First-principles data

According to DFT-PBEsol, scheelite-type BaWO4 (I41/a) (-2.25% biaxial strain in the (001) plane, other dimensions held) has an energy relative to the unstrained cell of 10.50 meV/atom and a mean in-plane stress, positive in tension of -4.154 GPa.